First-principles data

At the r2SCAN level, a La gate on amorphous ZrO2 (remark: a learned potential made the glass; this method failed a lab check: effective work function on HfO₂) shows a gate electrode EWF of 3.566 eV.
According to r2SCAN+rVV10, CuAlO2(10-10) (P6_3/mmc) on an AgBr(100) (Fm-3m) substrate has a W_sep of 0.54 J/m², a shortest nearest-neighbour distance across the interface of 2.70 Å and an interface dipole of 0.05 eV.
At the r2SCAN level, the ScH2/ZnO(0001) interface shows an interfacial energy γ of -4.52 J/m².
According to r2SCAN+rVV10, Mg2Ge(110) (Fm-3m) on a La2O3(110) (Ia-3) substrate has a W_sep of 1.28 J/m², a shortest nearest-neighbour distance across the interface of 1.89 Å and an interface dipole of 2.53 eV.
According to r2SCAN, an InZn gate on amorphous Al2O3 (remark: a learned potential made the glass) has a Φm,vac (separated metal slab) of 3.999 eV and an unrelaxed Wad of 0.544 J/m².
According to HSE06 with spin–orbit coupling, Ga0.5Al0.5As/AlAs, strained to In0.0625Al0.9375P (001) has a conduction band offset of the second layer with respect to the first layer of -0.275 eV, a valence band offset of the first layer with respect to the second layer of 0.302 eV, a computed band gap Eg of the first layer of 1.684 eV and a computed band gap Eg of the second layer of 1.711 eV.
At the r2SCAN level, the PdSi/AlGaN2(000-1) interface shows an interfacial energy γ of 1.26 J/m².
According to r2SCAN+rVV10, AlF3(11-20) (R-3c) on an Ag(110) (Fm-3m) substrate (remark: this method missed its lab check) has a total (electronic + ionic) dielectric constant of the film's bulk phase along the interface normal of 4.74 and a bulk high-frequency dielectric constant of the film material along the film normal of 1.98.